Simulation summary

- O vacancy plus H close to the interface between Al2O3 and the (0001) face of Al0.25Ga0.75N, Al2O3/Al0.25Ga0.75N interface #1 (Ga-polar, (0001)), 0.8 Å on the amorphous Al2O3 side: HISS (remark: one site in one model; a nearby site is lower; a lower state of another sort isn't counted; a lower structure may be missing; the passivant doesn't stay bonded at the defect; not checked against measurements) binding energy with respect to atomic H (positive = exothermic binding), q = +2 → +2 1.67 eV, binding energy with respect to free atomic hydrogen (positive if favorable) for a Fermi level at the Al0.25Ga0.75N valence band edge 4.34 eV
- Si on Ga's site with added H near the interface of Si3N4 on the polar faces of GaN, 0.8 Å deep in GaN, interface 1, Ga-face (0001) GaN/Si3N4: r2SCAN (remark: one site in one model; not checked against measurements) binding energy with respect to atomic H (positive = exothermic binding), q = +1 → +1 0.92 eV, binding energy with respect to atomic H (positive = exothermic binding), q = 0 → 0 3.00 eV, binding energy relative to an isolated H atom with the Fermi level at the conduction band minimum of GaN (positive = bound) 2.38 eV
- SiO2 on Si(001) (model 2), Si dangling bond (backed by three Si, a model of the Pb1 centre) with added H near the interface, 1.1 Å into the Si from interface 2: r2SCAN (remark: one site in one model; a lower structure may be missing; the same calculation in HSE06 missed its lab check) binding energy with respect to atomic H (positive = exothermic binding), q = 0 → 0 3.32 eV, binding energy Eb with respect to a free H atom (EF at the Si VBM, Eb > 0 if bound) 3.32 eV, binding energy relative to an isolated H atom with the Fermi level at Si midgap (positive = bound) 3.32 eV, BE relative to gas-phase atomic H (EC − EF = 0 in Si, positive = favorable binding) 3.32 eV
- substitutional N on the O site plus added H near the a-SiO2/a-InGaZnO4 heterointerface (interface model 2), 1.5 Å from interface 1 on the amorphous InGaZnO4 side: HSE06 (remark: one site in one model; the defect moves or rebonds away from this site; an unsure charge correction; the passivant doesn't stay bonded at the defect; a nearby site is lower; a lower state of another sort isn't counted; includes a wider rearrangement of the stack; its depth differs with its charge; not checked against measurements) binding energy with respect to atomic H (positive = exothermic binding), q = +4 → +4 2.83 eV
- C replacing O, plus added H, near the interface of an amorphous HfO2 layer on amorphous InGaZn4O7, 0.2 Å from interface 1 on the amorphous HfO2 side: HSE06 (remark: one site in one model; its depth differs with its charge; not checked against measurements) binding energy with respect to atomic H (positive = exothermic binding), q = -1 → -1 3.81 eV
- W replacing Zn, plus added H, near the interface of an amorphous Al2O3 layer on amorphous InGaZn4O7, 2.7 Å from interface 1 on the amorphous InGaZn4O7 side: r2SCAN (remark: one site in one model; not checked against measurements) binding energy with respect to atomic H (positive = exothermic binding), q = +4 → +4 0.79 eV
- O vacancy with added H near the interface of SiO2 on the polar faces of 4H-SiC (model 3), 0.8 Å into a-SiO2 from interface 1, SiO2/4H-SiC(0001) (Si face): HSE06 (remark: one site in one model; its depth differs with its charge; not checked against measurements) binding energy with respect to atomic H (positive = exothermic binding), q = 0 → 0 1.30 eV, hydrogen binding energy referenced to the isolated atom in the n-type limit (Fermi energy at the CBM of 4H-SiC, positive if favorable) 1.60 eV
- O on N's site with added H near the interface of Al2O3 on GaN(0001), 6.2 Å into the GaN from interface 2, the N face, (000-1), of GaN against Al2O3: HISS (remark: one site in one model; the passivant doesn't stay bonded at the defect; not checked against measurements) binding energy with respect to free atomic hydrogen (positive if favorable) for a Fermi level at the GaN valence band edge 3.10 eV, BE w.r.t. free H atom (positive = bound, midgap EF in GaN) 1.07 eV, binding energy relative to an isolated H atom with the Fermi level at the conduction band minimum of GaN (positive = bound) 1.80 eV
- C replacing O, plus added H, near the interface of an amorphous Al2O3 layer on amorphous InGa3Zn2O8, 1.0 Å from interface 1 on the amorphous InGa3Zn2O8 side: r2SCAN (remark: one site in one model; a nearby site is lower; a lower state of another sort isn't counted; includes a wider rearrangement of the stack; an unsure charge correction; the passivant doesn't stay bonded at the defect; not checked against measurements) binding energy with respect to atomic H (positive = exothermic binding), q = +4 → +4 2.70 eV
- O vacancy plus H close to the interface between SiO2 and the (1-100) face of GaN, 0.7 Å from interface 1 on the amorphous SiO2 side: HSE06 (remark: one site in one model; not checked against measurements) binding energy with respect to atomic H (positive = exothermic binding), q = +1 → +1 3.51 eV, BE w.r.t. free H atom (positive = bound, midgap EF in GaN) 3.10 eV, binding energy relative to an isolated H atom with the Fermi level at the conduction band minimum of GaN (positive = bound) 1.50 eV
- N_Si–H complex near the Si(001)/Si4O5N2 interface, distance from interface 1 into the Si: 2.1 Å: HISS (remark: one site in one model; includes a wider rearrangement of the stack; the defect moves or rebonds away from this site; its rebonding leaves an atom further out short of a bond; its depth differs with its charge; not checked against measurements) binding energy with respect to atomic H (positive = exothermic binding), q = -1 → -1 2.07 eV
- a Si vacancy with added H near the interface of SiO2 on Si0.75Ge0.25(001) strained to Si, 0.9 Å into the Si0.75Ge0.25 from interface 1: r2SCAN (remark: one site in one model; the defect moves or rebonds away from this site; includes a wider rearrangement of the stack; the passivant doesn't stay bonded at the defect; not checked against measurements) binding energy with respect to atomic H (positive = exothermic binding), q = 0 → 0 2.99 eV, binding energy with respect to atomic H (positive = exothermic binding), q = -1 → -1 2.98 eV, binding energy with respect to free atomic hydrogen (positive if favorable) for a Fermi level at the Si0.75Ge0.25 valence band edge 2.99 eV, BE w.r.t. free H atom (positive = bound, midgap EF in Si0.75Ge0.25) 2.99 eV, binding energy relative to an isolated H atom with the Fermi level at the conduction band minimum of Si0.75Ge0.25 (positive = bound) 2.98 eV